First-principles data

[evGW@r²SCAN] Br3ClCs2Pd in Amm2: theoretical band-gap energy = 4.91 eV